First-principles data

dissociation of adsorbed SiCl3CH3 into adsorbed CH3 and SiCl3 on the Si-terminated NiSi2(111) surface by harmonic transition-state theory on optB88-vdW//rev-vdW-DF2 (remark: the same calculation in rev-vdW-DF2 missed its lab check on barriers) -> log10 of the forward rate constant in s⁻¹ (200 °C) -6.5, log10 of the forward rate constant in s⁻¹ (300 °C) -3.1, log10 of the forward rate constant in s⁻¹ (400 °C) -0.7, log10 of the backward rate constant in s⁻¹ (300 °C, per site at unit coverages) -9.4, log10 of the reaction probability per collision from the gas (300 °C) -15.0
Al(CH3)3_ads + RuCl2(CO)3_ads → Al(CH3)3Cl_ads + RuCl(CO)3_ads over Ru(0001) by harmonic transition-state theory on rev-vdW-DF2 (remark: this method missed its lab check on barriers; only an estimate, as no saddle converged; further bonds break past the saddle) -> log10 of the forward rate constant in s⁻¹ (200 °C, per site at unit coverages) 6.2, log10 of the forward rate constant in s⁻¹ (300 °C, per site at unit coverages) 7.2, log10 of the forward rate constant in s⁻¹ (400 °C, per site at unit coverages) 8.0
the reaction MoOI* → MoO* + I* on Mo(321) by harmonic transition-state theory on rev-vdW-DF2 (remark: this method missed its lab check on barriers; an earlier saddle may be higher) -> log10 of the forward rate constant in s⁻¹ (200 °C) 10.7, log10 of the forward rate constant in s⁻¹ (300 °C) 11.0, log10 of the forward rate constant in s⁻¹ (400 °C) 11.1, log10 of the backward rate constant in s⁻¹ (300 °C, per site at unit coverages) 10.8
reaction cyclo[C(CH3)CH2CH2CHCH]* → MeCpH* + H* on Rh(211), MeCpH: 1-methylcyclopentadiene by harmonic transition-state theory on RPBE//rev-vdW-DF2 -> log10 of the forward rate constant in s⁻¹ (200 °C) 9.9, log10 of the forward rate constant in s⁻¹ (300 °C) 10.4, log10 of the forward rate constant in s⁻¹ (400 °C) 10.7, log10 of the backward rate constant in s⁻¹ (300 °C, per site at unit coverages) 6.8
dissociation of adsorbed SiH3N(CH3)2 into adsorbed N(CH3)2 and SiH3 on the Si-terminated TaSi2(10-12) surface by harmonic transition-state theory on optB88-vdW//rev-vdW-DF2 (remark: the same calculation in rev-vdW-DF2 missed its lab check on barriers; the saddle has no imaginary mode on a rigid slab) -> log10 of the forward rate constant in s⁻¹ (200 °C) 10.4, log10 of the forward rate constant in s⁻¹ (300 °C) 10.8, log10 of the forward rate constant in s⁻¹ (400 °C) 11.2, log10 of the backward rate constant in s⁻¹ (300 °C, per site at unit coverages) 7.4, log10 of the reaction probability per collision from the gas (300 °C) 0.0
reaction Al(CH3)(Cp)* → Al(CH3)* + (Cp)* on Al-terminated θ-CuAl2(001) by harmonic transition-state theory on rev-vdW-DF2 (remark: this method missed its lab check on barriers; a bond is so stretched that an adsorbate may be little more than its pieces) -> log10 of the forward rate constant in s⁻¹ (200 °C) 12.3, log10 of the forward rate constant in s⁻¹ (300 °C) 12.3, log10 of the forward rate constant in s⁻¹ (400 °C) 12.3
elementary step Mo(NH2)Br2* + H* → Mo(NH2)Br* + HBr* on β-Mo2N(001) with mixed Mo/N termination by harmonic transition-state theory on rev-vdW-DF2 (remark: this method missed its lab check on barriers; close to its periodic image, so may depend on the cell's size; no saddle, and the path may rise further) -> log10 of the forward rate constant in s⁻¹ (200 °C, per site at unit coverages) -11.0, log10 of the forward rate constant in s⁻¹ (300 °C, per site at unit coverages) -6.7, log10 of the forward rate constant in s⁻¹ (400 °C, per site at unit coverages) -3.6
reaction Ti(Cp)* → Ti(cyclo[CCHCHCHCH])* + H* on Si-terminated C54-TiSi2(111) by harmonic transition-state theory on optB88-vdW//rev-vdW-DF2 (remark: the same calculation in rev-vdW-DF2 missed its lab check on barriers; the barrier may be too low, as DFT didn't follow the whole path) -> log10 of the forward rate constant in s⁻¹ (200 °C) -6.8, log10 of the forward rate constant in s⁻¹ (300 °C) -3.4, log10 of the forward rate constant in s⁻¹ (400 °C) -1.1, log10 of the backward rate constant in s⁻¹ (300 °C, per site at unit coverages) 1.7